Computed values

MgCd$_5$S$_2$Te$_4$ (Cm), neutral missing S atom (v$_{S}$) (next to 2 Cd and 2 Mg), 24-atom cell by r2SCAN -> computed widest gap near the Fermi level 1.182 eV, computed gap between filled and empty levels 1.182 eV
InGa$_3$TeSe$_3$ (P1), substitutional P impurity at the Se site (P$_{Se}$) (site 6 of 6), 1 in 12 by HSE06+D3(BJ) -> computed widest gap near the Fermi level 0.415 eV, computed gap between filled and empty levels 0.000 eV
Rb$_2$CaNiF$_6$ (Fm-3m), substitutional Ga impurity at the Ni site (Ga$_{Ni}$), 1 in 4 by HSE06 -> computed widest gap near the Fermi level 4.582 eV, computed gap between filled and empty levels 0.000 eV, net spin moment of the cell 5 μB, largest spin moment on one atom 1.542 μB
ScGa$_4$AlN$_6$ (P3m1), neutral Sc-on-Ga antisite defect (Sc$_{Ga}$) (site 1 of 4), 36-atom cell by GW (G0W0@r²SCAN) -> computed widest gap near the Fermi level 3.861 eV, computed gap between filled and empty levels 3.861 eV
Rh2O3(II)-type Al$_2$O$_3$, substitutional vanadium impurity at the Al site, 6.25% V by TPSSh -> computed widest gap near the Fermi level 2.247 eV, computed gap between filled and empty levels 2.247 eV, net spin moment of the cell 2 μB, largest spin moment on one atom 1.819 μB [expt.: undoped Al2O3 (phase not stated): band gap = 8.86 eV (perpendicular)]
Cs4AsI (R-3m), neutral As vacancy, 24-atom cell by HSE06 -> computed widest gap near the Fermi level 0.433 eV, computed gap between filled and empty levels 0.000 eV
Ge$_5$Si (P2$_1$), substitutional In impurity at the Si site (In$_{Si}$), 1 in 4 by HSE06 -> computed widest gap near the Fermi level 0.638 eV, computed gap between filled and empty levels 0.000 eV
LaTa$_3$O$_9$ (Pnma), neutral missing O atom (v$_{O}$) (site 4 of 6), 52-atom cell by PBEsol -> computed widest gap near the Fermi level 2.443 eV, computed gap between filled and empty levels 0.134 eV [expt.: undoped LaTa3O9 (perovskite): band gap = 3.87 eV]